DFT results

Crystal; Symmetry; Case; experiment; Theory; Remark; Surface energy σ [J/m2]
CaNi2GeAs; I4mm; (105) surface, no spin; -; r2SCAN meta-GGA; -; 0.99
(1 0 0) tetragonal MgAu7Al2 surface; I4/mmm; -; -; r2SCAN meta-GGA; -; 0.96
(1 1 2) orthorhombic AlSiCN surface; Pmm2; -; -; r²SCAN+rVV10; -; 2.75
(1 1 4) orthorhombic TaW3 surface; Immm; -; -; r2SCAN meta-GGA; -; 3.69
(11-23) 27R-SiC surface; -; -; SiC (hexagonal, P63mc): mean surface energy 3 J/m²; r²SCAN+rVV10; may be polar; 3.54
(2 2 1) orthorhombic Fe3Zn5 surface; Cmmm; -; -; r2SCAN meta-GGA; -; 1.49
(0 1 0) monoclinic PbTi3O7 surface; P21/m; -; -; r2SCAN meta-GGA; -; 0.77
(3 1 -1) monoclinic ordered CdPbSb1.5P0.5 surface; C2; -; -; r²SCAN+rVV10; -; 0.39
Fe13Ge2; C2/m; (11-1) surface; -; r2SCAN meta-GGA; -; 2.36
(1 0 0) orthorhombic TmCoGa3 surface; Pnma; -; -; r2SCAN meta-GGA; -; 1.38
Ti2Cu; I4/mmm; (001) surface; -; r2SCAN meta-GGA; -; 1.93
(2 1 0) orthorhombic CoB surface; Pnma; no spin; -; r2SCAN meta-GGA; -; 2.43
Dy5Pb3N; P63/mcm; (10-11) surface; -; r²SCAN+rVV10; -; 1.25
(1 1 0) tetragonal AgCd2InSe4 surface; I-42m; -; -; r²SCAN+rVV10; -; 0.47
(0 8 1) orthorhombic Ta5B6 surface; Cmmm; -; -; r2SCAN meta-GGA; -; 3.20
ZrAsS; P4/nmm; (110) surface; -; r²SCAN+rVV10; -; 0.73
(1 0 2) tetragonal BeZnSi2P4 surface; I-4; -; -; r2SCAN meta-GGA; -; 1.12
(10-13) trigonal MnFe4Ga surface; P-3m1; -; -; r2SCAN meta-GGA; -; 2.22
(11-20) trigonal HgAs2O6 surface; P-31m; -; -; r2SCAN meta-GGA; -; 0.67
(10-17) rhombohedral YHfN2 surface; R-3m; -; -; r2SCAN meta-GGA; -; 1.83
(2-1-12) trigonal CaAs2O6 surface; P-31m; -; -; r2SCAN meta-GGA; -; 0.98
(0 0 1) tetragonal ordered Mg3.75Hg0.25In surface; P4/mmm; -; -; r2SCAN meta-GGA; -; 0.80
(1 0 1) tetragonal CuHg2AlS4 surface; I-4; -; -; r2SCAN meta-GGA; perhaps lowered by a distortion; 0.48
(01-18) rhombohedral RbInBr2 surface; R-3m; -; -; r²SCAN+rVV10; perhaps lowered by a distortion; 0.16